crystal	symmetry	method	result
monoclinic Cs2Ho2NpSe6	C2/m	r2SCAN+rVV10	Np–Se nearest-neighbor distance 2.83 Å; Ho–Se nearest-neighbor distance 2.85 Å; Cs–Se nearest-neighbor distance 3.58 Å
cubic AlHfIrRu	F-43m	DFT-r2SCAN	Hf–Ir nearest-neighbor distance 2.71 Å; Hf–Ru nearest-neighbor distance 2.71 Å; Ru–Al nearest-neighbor distance 2.71 Å
rhombohedral AgAuZn6	R-3	DFT-r2SCAN	shortest Zn–Zn distance 2.54 Å; Ag–Zn nearest-neighbor distance 2.71 Å; Au–Zn nearest-neighbor distance 2.73 Å
monoclinic CaO8P2Pu	C2/m	r2SCAN+U	P–O nearest-neighbor distance 1.49 Å; Pu–O nearest-neighbor distance 2.22 Å; Ca–O nearest-neighbor distance 2.31 Å
tetragonal Ca2Ge3Ir4Ni	P-4m2	DFT-r2SCAN	Ir–Ge nearest-neighbor distance 2.43 Å; Ni–Ir nearest-neighbor distance 2.45 Å; Ca–Ir nearest-neighbor distance 3.17 Å
monoclinic FeMo6N2Rh3	P2_1	DFT-r2SCAN	Mo–N nearest-neighbor distance 2.10 Å; Fe–Rh nearest-neighbor distance 2.46 Å; shortest Rh–Rh distance 2.58 Å
triclinic Ca4GeO20Si3Ti4	P1	DFT-r2SCAN	Si–O nearest-neighbor distance 1.63 Å; Ge–O nearest-neighbor distance 1.75 Å; Ti–O nearest-neighbor distance 1.83 Å; Ca–O nearest-neighbor distance 2.25 Å
monoclinic FeGeU	-	DFT-r2SCAN	U–Fe nearest-neighbor distance 2.07 Å; Fe–Ge nearest-neighbor distance 2.47 Å; U–Ge nearest-neighbor distance 2.92 Å